At the DFT (r2SCAN) level, an O atom (bonded to 2 Ga and 1 Zn; 3.23 Å from the defect) at interstitial H (charge -1; as a hydroxyl; nearest metals Ga at 2.3 Å, Ga at 2.5 Å, Zn at 2.8 Å, In at 2.9 Å and In at 3.0 Å) in amorphous form of InGaZnO$_4$ (remark: not checked against measurements; a learned potential made the glass; it may ionize in a larger cell; metals trap two of the electrons, and in HSE06 such forms are almost never as stable as charge +1; includes a lasting rearrangement of the glass; without the cell's charged background, about 0.2 eV higher per unit of positive charge; with the core hole its sign may differ) shows a ΔE$_B$(O 1s, initial state) with respect to the pristine-film O average of 0.02 eV and an initial-state O 1s core-level binding energy shift relative to the same atom in the defect-free structure of 0.00 eV.